Computed values

Calculations on NaCu3Te2 (R-3m) with r²SCAN yield a V_zz at the Na nucleus of -0.65 ×10²¹ V/m², an electric field gradient asymmetry η at the sodium nucleus of 0.00, a size of the Na NMR quadrupolar coupling C_Q of 1.62 MHz, a highest pure quadrupole resonance frequency of sodium of 0.812 MHz, a V_zz at the Te nucleus of 15.3 ×10²¹ V/m² and an electric field gradient asymmetry η at the tellurium nucleus of 0.00.
Calculations on Ca2Pd3CuGe4 (P-4m2) with r²SCAN yield a size of the Cu NMR quadrupolar coupling C_Q of 5.57 MHz and a highest pure quadrupole resonance frequency of copper of 2.78 MHz.
Calculations on CaMg4Zn2 (R-3m) with r²SCAN yield a Zn 3d electron count per atom (filled states) of 10 and a Zn 3d-band center vs. E_F (occupied states) of -7.34 eV.
With r²SCAN, we obtain for CoRuZnGe (F-43m) a computed bandgap energy of 0.00 eV.
Calculations on Ti8Sn2Te (C2/m) with r²SCAN yield a N(E_F) with SOC of 0.53 per eV per atom.
With r2SCAN+rVV10, we obtain for Zr2NbTe4 (C2/m) a formation energy per atom of -0.86 eV per atom.
Calculations on Y3Mg3CuGe2 (P-62m) with r²SCAN yield a V_zz at the Cu nucleus of 1.02 ×10²¹ V/m², an electric field gradient asymmetry η at the copper nucleus of 0.00, a size of the Cu NMR quadrupolar coupling C_Q of 5.44 MHz, a highest pure quadrupole resonance frequency of copper of 2.72 MHz, a V_zz at the Ge nucleus of -5.10 ×10²¹ V/m² and an electric field gradient asymmetry η at the germanium nucleus of 0.00.
With r2SCAN shifted to the HSE06 gap + spin-orbit coupling, we obtain for Tl6PbCl8 (R-3) a long-wavelength index of refraction of 2.13, an ε_∞ of 4.54, a real part of the complex refractive index at 589 nm of 2.24, a long-wavelength Δn of 0.012, a Δn at 589 nm of 0.019 and an Abbe number V_d of 14.
With r²SCAN, we obtain for Dy4Co3Ga16 (P4/mmm) an imaginary part of the dielectric constant due to interband transitions at 0.5 eV of 33, an imaginary part of the dielectric constant due to interband transitions at 0.75 eV of 31, an imaginary part of the dielectric constant due to interband transitions at 1 eV of 42, an imaginary part of the dielectric constant due to interband transitions at 1.25 eV of 37, an imaginary part of the dielectric constant due to interband transitions at 1.5 eV of 37 and an imaginary part of the dielectric constant due to interband transitions at 2 eV of 30.
With r²SCAN, we obtain for Hf3PdZn2 (P4mm) a ρλ along the worst axis of 59.0 ×10⁻¹⁶ Ω m².
With r²SCAN, we obtain for Pd6Bi2Te (Immm) a formation energy per atom of -0.20 eV per atom.
Calculations on Cs2NaCmBr6 (Fm-3m) with r2SCAN+rVV10 yield a magnitude of the Cm spin magnetic moment with spin-orbit coupling of 6.55 μB and a total spin magnetization with SOC of 6.84 μB per formula unit.
Calculations on Ba2Cu3O5 (Cmmm) with r2SCAN shifted to the HSE06 gap yield a computed absorption onset relative to the band gap of 0.59 eV, a photon energy hν at the 10 per micron onset of direct absorption of 2.99 eV, an absorption coefficient at 589 nm from direct transitions of 0.00 per μm and a η_max of an ideal 0.5 μm thick solar cell (direct transitions only) of 3.8 %.
Calculations on TlHIF7 (P-1) with r²SCAN yield a m*_e (∥ layers) of 2.7 m0, an electron density-of-states effective mass of 5.0 m0, a 300 K effective density of conduction-band states N_C of 2.8e+20 cm^-3, an energy difference between the first and second conduction bands of 0.00 eV, an effective hole mass of 4.0 m0 and a m_h* (∥ layers) of 3.4 m0.
With r²SCAN, we obtain for Pd3ZnSb8 (R-3) a ρλ along the worst axis of 19.0 ×10⁻¹⁶ Ω m².
Calculations on AmMg2FeH8 (P-3m1) with r²SCAN yield a size of the spin moment per americium atom with spin-orbit interaction included of 5.97 μB and a total spin magnetization with SOC of 6.86 μB per formula unit.